DFT results

Compound & Space group & Case & Theory & Remark & Result & experiment \\
\hline
tetragonal BaNiS₂ & P4/nmm & point defect Al_Ni, 12.5% Al doping & PBEsol & - & unit cell dimension a 4.372 Å; lattice constant c 8.779 Å; mean distance between the dopant and its 5 nearest neighbours 2.353 Å; per-atom volume change ΔV/V0 1.707 % & - \\
monoclinic Cd₃Hg₃Se₂STe₃ & Cm & point defect Te_Se (q = 0), 36-atom supercell, referenced to the pure elements & r2SCAN & doubtful: it includes the strain energy of another functional's geometry & formation enthalpy 0.2 eV & - \\
trigonal ordered ZnS₀.₈₇₅Se₀.₁₂₅ & P3m1 & point defect Li_Zn (site 4 of 8), 12.5% Li doping & PBEsol+U & doubtful & total spin moment per cell 0.250 μ_B; maximum site-projected spin moment 0.143 μ_B & - \\
RuNi & R-3m & (10-10) surface, 6.0 Å film & MACE-MPA-0 (machine-learned potential) & - & surface energy γ 2.4 J/m^2 & - \\
ZrO2 & P42/nmc & F substituting for O, 1 in 16 & SevenNet-0 (machine-learned potential) & - & substitution energy 0.5 eV & - \\
rhombohedral Sb₂SSeTe & R3m & two-dimensional structure, layer count 1 & r2SCAN+D3(BJ) & - & formation energy -0.1 eV atom⁻¹ & - \\
trigonal LiBaP & P31m & - & PBE0 & - & theoretical widest gap in the density of states around EF 2.093 eV; theoretical HOMO-LUMO energy gap ΔEHL 2.093 eV & - \\
Lu2AgTl & Fm-3m & Au substituting for Ag, 12.5% Au & PBEsol & - & unit cell dimension a 7.179 Å; mean distance between the dopant and its 8 nearest neighbours 3.068 Å; per-atom volume change ΔV/V0 -0.223 % & - \\
cobalt & - & thin film exposing the (001) face, t ≈ 10 Å, outermost Co atoms replaced with Cu & rVV10 & - & electron work function 4.9 eV & - \\
monoclinic Zn₃GaBN₄ & Cc & - & SCAN & - & electron effective mass 0.26 m_e & - \\
rock-salt NbC & Fm-3m & (001) surface, 4.4 Å film & PBEsol & - & surface energy γ 1.8 J/m^2 & NbC (Fm-3m): mean surface energy = 2.35 J/m² \\
(001) alpha-cristobalite-like carbon dioxide surface & - & 9.9 Å thin film & r2SCAN & - & surface energy γ -0.5 J/m^2 & - \\